Computed values

## hydroxylated α-Al₂O₃(0001) surface with 15.3 bridging OH groups per nm², Br atom (no bond to the surface; accepting 3 H bonds from O) of reacted HBr (split into Br (with no bond to the surface) and H (on O)), areal coverage of 0.73 per square nanometer
HSE06 ΔSCF on r2SCAN+rVV10 geometries results
remark: not checked against measurements; other products may be lower
Br 3d5/2 core-electron binding energy shift (ΔCEBE) relative to Br bound to H in an isolated HBr molecule: -5.30 eV

## surface-hydroxylated m-HfO₂(1̄11) (2.3 OH_t and 2.3 OH_br per nm²), Br atom (bonded to Hf of the surface; accepting an H bond from O) of reacted HfBr4 (split into Br3Hf (on Hf and O) and Br (on Hf)), areal coverage of 0.76 per square nanometer
HSE06 ΔSCF on r2SCAN+rVV10 geometries results
remark: not checked against measurements; other products may be lower
Br 3d5/2 core-electron binding energy shift (ΔCEBE) relative to Br bound to Hf in an isolated HfBr₄ molecule: -3.17 eV

## clean (111) surface of copper, Br atom (bonded to Ti, and to Cu of the surface; one of 2 alike) of intact adsorbed TiBr4, areal coverage of 1.14 per square nanometer
RPBE ΔSCF on r2SCAN+rVV10 geometries results
remark: not checked against measurements
ΔBE(Br 3d5/2) vs. Br bonded to Ti in TiBr₄(g) (adsorbate-free surface work function Φ added): -2.40 eV

## bare (110) face of RuAl, Br atom (bonded to 2 Ru and Al of the surface) of reacted HBr (split into Br (on Al and Ru) and H (on Ru)), areal coverage of 1.00 per square nanometer
RPBE ΔSCF on r2SCAN+rVV10 geometries results
remark: not checked against measurements; other products may be lower
ΔBE(Br 3d5/2) vs. Br bonded to H in HBr(g) (adsorbate-free surface work function Φ added): -3.63 eV

## clean (0001) surface of ruthenium, Br atom (bonded to 3 Ru of the surface; one of 2 alike) of reacted Br2 (split into 2 × Br (on Ru)), areal coverage of 0.99 per square nanometer
PBEsol ΔSCF on r2SCAN+rVV10 geometries results
remark: not checked against measurements; other products may be lower
Br 3d5/2 core-level shift vs. Br-bonded Br in gaseous Br₂ (adsorbate-free surface work function added to the binding energy): -2.91 eV

## amorphous SiO2 with 4.1 OH per nm², Br atom (bonded to Hf; accepting an H bond from O; one of 4 alike) of intact adsorbed HfBr4, coverage 0.69 per nm²
PBEsol ΔSCF on r2SCAN+rVV10 geometries results
remark: not checked against measurements; one small patch, and a learned potential made the glass; the surface is metastable, as it has a lower form
Br 3d5/2 core-electron binding energy shift (ΔCEBE) relative to Br bound to Hf in an isolated HfBr₄ molecule: -1.73 eV